With PBEsol, we obtain for orthorhombic CdZnGeO₄ (#74) an atomic volume of 11.7 Å³/atom.

With PBE, we obtain for tetragonal Ni₂SeO (#123) (pressure: 7.5 GPa) a D(E) averaged from about 0.2 eV below to about 0.2 eV above EF of 0.811 states/eV per atom, an average vF of 4.472 10⁵ m/s, a spin polarization around the Fermi energy of -15.33 % and a highest spin moment of any atom of 0.804 μB.